Calculated properties

1. intermediate of the gas-phase ligand exchange Nb((CH3)3CN)(N(CH3)2)3 + AlH(CH3)2 → NbH((CH3)3CN)(N(CH3)2)2 + Al(N(CH3)2)(CH3)2, singlet state, old and new bonds both present: PW6B95-D3(BJ)//ωB97X-D3(BJ) (remark: not checked against measurements) enthalpy at 298 K with respect to the infinitely separated reactants -154.4 kJ mol⁻¹
2. SiHCl3* → SiCl3* + H* on Ni/Si-terminated NiSi(111) with 1.9 (Cp) per nm² already adsorbed, surface cell area 1.54 nm²: harmonic transition-state theory on optB88-vdW//rev-vdW-DF2 (remark: the same calculation in rev-vdW-DF2 missed its lab check on clean surfaces' barriers; the saddle is mainly another motion than the bond's breaking; may be too fast, as any rise to the separated fragments isn't counted) log10 of the rate constant of the forward reaction in s⁻¹ at 200 °C 9.2, log10 of the rate constant of the forward reaction in s⁻¹ at 300 °C 9.6, log10 of the rate constant of the forward reaction in s⁻¹ at 400 °C 10.0, log10 of the reactive sticking coefficient at 300 °C, neglecting site blocking by the layer -0.7
3. amorphous In-Ga-Zn oxide (In:Ga:Zn = 2:3:1), Ga atom (bonded to 5 O at 1.85 to 2.23 Å), defect-free, quenched sample 6: r²SCAN (remark: such values missed their lab check; a learned potential made the glass) quadrupole interaction constant C_Q of the ⁷¹Ga nucleus -20.5 MHz, quadrupolar asymmetry parameter ηQ 0.49
4. non-crystalline SiOCN with 11 atom % H (represented by Si40O40N18C10H14), reaction Si-O + HBr → Si-Br + H-O of one molecule with one Si-O bond, in the final state after cleaving one typical 1.62 Å bond of a 120° Si–O–Si bridge, attacked Si center with 3 O and 1 N ligands, leaving O linked to 2 Si: r2SCAN+rVV10 (remark: the glass is a bond-switching model; the attacked bond doesn't fully break) separation between the Si under attack and the departing O 1.80 Å, Si–Br_mol distance at the attacked Si 2.46 Å, separation between the incoming molecule's Br and the transferred H 3.75 Å, d(O_leaving–H_transferred) 0.99 Å
5. c-In2O3, selenium-on-oxygen substitution (Se(O)), charge state +4, off-site Se (interstitial–vacancy-like), free-carrier scattering neglected, defect concentration 1×10²⁰ cm⁻³: PBEsol (partly with r2SCAN force constants) + T-matrix and Boltzmann transport (remark: the same calculation in r2SCAN missed its lab check on dopants that give free carriers; the defect's scattering is probably a little low) mean inverse phonon lifetime at 0.5 THz from defect-induced force-constant changes alone 0.45 ns⁻¹, mean inverse phonon lifetime at 1 THz from defect-induced force-constant changes alone 9.5 ns⁻¹, mean inverse phonon lifetime at 1.5 THz from defect-induced force-constant changes alone 100 ns⁻¹, mean inverse phonon lifetime at 2 THz from defect-induced force-constant changes alone 210 ns⁻¹, mean inverse phonon lifetime at 3 THz from defect-induced force-constant changes alone 180 ns⁻¹, mean inverse phonon lifetime at 4 THz from defect-induced force-constant changes alone 170 ns⁻¹
6. saddle point for the gas-phase Zn(C2H5)2 + H2O2 → Zn(C2H5)(OOH) + C2H6 protonolysis reaction, on the S = 0 spin surface: ωB97X-D3(BJ) absolute frequency of the imaginary mode 1201 cm⁻¹, Hirshfeld group charge Q of the atoms originating from the first reactant 0.17 e
7. antipolar Pbca-Hf0.5Zr0.5O2 with 6.25% of the host cations replaced by sodium and 4.69% of the oxygen sites left vacant to compensate, stress-free, Hf15Zr15Na2O61 SQS supercell, one configuration: r2SCAN+rVV10 (remark: not checked against measurements) min(apc, bpc, cpc) 5.010 Å, intermediate-length cell edge in the pseudocubic setting 5.114 Å, longest cell edge in the pseudocubic setting 5.230 Å
8. reaction of InH2(CH3) with H2 to form InH3 and CH4 in the gas phase: ωB97M-V//ωB97X-D3(BJ) molar reaction enthalpy ΔrH at T = 298 K -38.4 kJ mol⁻¹, ΔGr at 1 bar and 100 °C -35.6 kJ mol⁻¹, ΔGr at 1 bar and 200 °C -34.7 kJ mol⁻¹, ΔGr at 1 bar and 300 °C -33.4 kJ mol⁻¹, ΔGr at 1 bar and 400 °C -31.9 kJ mol⁻¹
9. amorphous In-Ga-Zn oxide (In:Ga:Zn = 2:1:3), O atom (neighbours Zn at 2.06 Å (which has 4 O), Zn at 2.13 Å (5 O), In at 2.14 Å (5 O), In at 2.16 Å (6 O)), defect-free, quenched sample 4, 1 eV broadening, energy scale calibrated to ZnO's measured peak: r2SCAN with half a core hole (remark: not checked against measurements; a learned potential made the glass) maximum cross-section σ_max of the 1st of 4 O K-edge absorption peaks 1.09 Mb, σ_peak (O K-edge, 2nd of 4 peaks) 0.71 Mb, O K-edge XANES peak cross-section (peak 3 of 4) 0.80 Mb, O K-edge NEXAFS peak height (absolute cross section, 4th of 4 peaks) 0.58 Mb
10. RhAl (space group Pm-3m), lanthanum-on-rhodium substitution (La(Rh)): PBEsol on r2SCAN geometries (remark: not checked against measurements; may not be converged with the cell's size) dissolution energy of La with elemental bulk La and Rh as reference states 5.98 eV
11. unpassivated In0.5Ga0.5As(110) surface, etch step *GaBr + HBr(g) → *GaBr-Br + H (on 1 As), where Br is shared with Ga (HBr splitting its H-Br bond; once the site has reacted with 1 HBr), 1.46 nm² surface cell: r2SCAN+rVV10 (remark: the alloy is an ordered stand-in) zero-point energy correction to the adsorption energy prior to reaction 0.01 eV, vibrational zero-point correction to the product energy with respect to the infinitely separated reactants 0.06 eV
12. reaction Ru(cymene)(chd)* → Ru(cyclo[CH2CHCHCHCHCH])(cymene)* + H* on Ru(0001) precovered with 5.7 CO per nm², 1.59 nm² cell, chd: 1,3-cyclohexadiene, cymene: p-cymene: RPBE//rev-vdW-DF2 (remark: any barrier to entering the layer is left out) TS energy vs. gas-phase reactant 2.13 eV
13. MoO2(acac)2 adsorbed on Mo(321) precovered with 9.0 NH per nm², 1.67 nm² cell, acac: acetylacetonate: rev-vdW-DF2 (remark: this method missed its lab check on clean surfaces; the layer rearranges into a higher form than its reference, and a lower one may exist; the search may have missed a lower arrangement of the layer) adsorption energy E_ads (negative = bound) -3.80 eV
14. Sb2Te3, recoiling Te atom, tetradymite structure, PKA bonded to 6 Sb, 140-atom supercell at 0 K, r2SCAN+rVV10 lattice constants, recoil direction [0.09 0.91 -1 -0.23], 41° off the nearest bond direction, impact parameter 0.9 Å to the Te atom 4.3 Å ahead, single trajectory at a PKA energy of 17.2 eV: r2SCAN molecular dynamics elapsed time t at peak PE 285.5 fs, PKA displacement at the potential energy maximum 4.46 Å, shortest Sb-Sb interatomic distance in the supercell during the trajectory 2.68 Å, shortest Sb-Te interatomic distance in the supercell during the trajectory 2.31 Å, shortest Te-Te interatomic distance in the supercell during the trajectory 2.28 Å
15. tetragonal SrTiO3 (space group I4/mcm), Na on Sr's site next to interstitial H, charge 0, C1 but nearly Cs symmetry, atom: the defect's H, with 1 O, 1 Na and 1 Sr as neighbours: r²SCAN (remark: the perfect host has unstable modes in r2SCAN) Einstein frequency along the stiffest axis (all other atoms fixed) 3638 cm⁻¹, ν̃_E (intermediate-stiffness axis, all other atoms fixed) 750 cm⁻¹, lowest principal Einstein frequency of the atom with the rest of the lattice held fixed 640 cm⁻¹
16. As on Ga's site with added H near the interface of Al2O3 on As-terminated In0.5Ga0.5As(001), 5.5 Å below the upper Al2O3/As-terminated In0.5Ga0.5As(001) interface (interface 1), in the In0.5Ga0.5As: TASK (remark: one site in one model; the passivant doesn't stay bonded at the defect; the same calculation in HSE06 missed its lab check) +1/-1 CTL relative to the In0.5Ga0.5As VBM 0.61 eV
17. dangling bond of O3≡Si• type near the Si(001)/SiO2 interface, 3.1 Å into the amorphous SiO2 from interface 1, total charge 0, reaction: Si-Cl + H2O → Si-OH + HCl: HISS (remark: one path at one site in one model; the reactants have a lower arrangement; the products have a lower arrangement; not checked against measurements) energy difference between final and initial states, E_f − Ei -0.54 eV
18. low-cristobalite SiO2(101) (single-silanol coverage: 4.9 nm⁻²), band of the bend of OH bonded to Si (the higher in wavenumber of 2 such; one mode per cell) at the reacting site after the step O-H* + SiMe3(NEt2) → O-SiMe2(NEt2)* + CH4, cell area 1.6 nm²: r2SCAN+rVV10 (remark: not checked against measurements; the product may have lower forms) IR band intensity per simulation cell (electric field along the surface normal) 59 km/mol
19. HfSiO4 (space group I4_1/amd), tungsten-on-hafnium substitution (W(Hf)): DD-RSH-CAM shortest W–O bond length, q = -1 2.10 Å, Δr(W) from the lattice site, q = -1 0.35 Å, shortest W–O bond length, q = -4 2.11 Å, Δr(W) from the lattice site, q = -4 0.68 Å
20. ZnO with dual cation substitution by Li (4.17%) and Y (4.17%) in the layered-hexagonal (h-BN-type) phase, layers held planar, stress-free, Zn44Li2Y2O48 SQS supercell, one configuration: r²SCAN (remark: not checked against measurements) lattice parameter a 3.436 Å, unit-cell dimension along the c axis 4.498 Å
21. Mg at the Σ13 (431)[-111] symmetric tilt grain boundary in fcc Cu, one solute atom per 0.98 nm²: r²SCAN (remark: only its sign was checked against measurements) Rice-Wang ΔW_sep per solute, most favorable free-surface site on either side of the fracture (< 0 embrittling) -0.14 eV, segregation-induced change in ideal work of fracture per unit area, solute at its most stable site on either fracture surface -0.02 J/m^2
22. the aqueous conversion of [Hg(C2H7NO)2]²⁺ (roughly seesaw, singlet, ligand bound by 2 alcohol OH and 2 amine N, protonated at coordinated alcohol O ×2) to [Hg(C2H7NO)2(H2O)]²⁺ (seesaw, singlet, ligand bound by 1 alcohol OH and 2 amine N, protonated at alcohol O and coordinated alcohol O), balanced by liquid water; ligand, in any protonation state: ethanolamine: r2SCAN-D4/SMD//B3LYP-D4 with no outer waters (remark: not checked against measurements) ΔG⦵ at 25 °C 11.1 kJ mol⁻¹
23. gaseous PtS, name: platinum monosulfide: binary-encounter-Bethe (BEB) theory on G0W0 levels//ωB97X-D3(BJ) (remark: not checked against measurements) 70 eV total electron ionisation (EI) cross-section 11.3 Å², 100 eV total electron ionisation (EI) cross-section 10.8 Å², 200 eV total electron ionisation (EI) cross-section 8.45 Å², 500 eV total electron ionisation (EI) cross-section 4.93 Å², 1000 eV total electron ionisation (EI) cross-section 2.98 Å²
24. rutile TiO2 (space group P4_2/mnm), gold-on-titanium substitution (Au(Ti)), total magnetization 1 μB (charge 0) and 0 μB (charge -1), defect in a metastable atomic configuration at charges 0 and -1: HISS (remark: one charge is never the lowest (negative U); depends on the cell's size; a lower state was found; such values missed their lab check) luminescence band width at 0 K for capture of an electron by the defect with charge 0 0.60 eV